First-principles data

- pristine am-InGaZnO4 surface, Ga atom (bonded to 3 Cl, and to 2 O of the surface) of intact adsorbed GaCl3, coverage 0.86 per nm²: HSE06 ΔSCF on r2SCAN+rVV10 geometries (remark: its lab check passed, but had no case like this; one small patch, and a learned potential made the glass; partly dissociated, with a bond stretched by over 18%) Ga 2p3/2 CLS relative to the substrate component 1.02 eV
- AsH3 on α-cristobalite SiO2(101) with 4.9 Si-CH3/nm², coverage 0.61 per nm², intact: HSE06-D3//r2SCAN+rVV10 (remark: not checked against measurements) adsorption energy E_ads (negative = exothermic) -0.25 eV
- gaseous MoCl4(NEtMe)⁺, singlet, cation of: tetrachloro(ethylmethylamido)molybdenum: ωB97X-D3(BJ) (remark: the ion is at best metastable) shortest Mo–Cl bond length (central atom to ligand) 2.200 Å, longest Mo(center)–Cl(ligand) distance 2.274 Å, Mo–N separation 1.806 Å, minimum bond angle θ(Cl–Mo–Cl) 87 deg, largest Cl–Mo–Cl bond angle 175 deg, smallest angle between Mo–Cl and Mo–N bonds at the same Mo atom 92 deg
- anatase-phase TiO2 with 1 Nd substituted for Ti and 1 H inserted interstitially in a cell of 8 formula units, lowest arrangement found, stress-free, space group P1, the ideal anatase cell's axes a ≤ b, single domain at 0 K and fixed strain: r2SCAN+rVV10 with PBEsol's Born charges and ε∞ (remark: this method missed its lab check; the cell is polar, so this may be a frozen ferroelectric's response) smallest eigenvalue of the static dielectric tensor 24.4, middle eigenvalue of ε_static 33.9, static dielectric constant εs (largest principal component) 50.7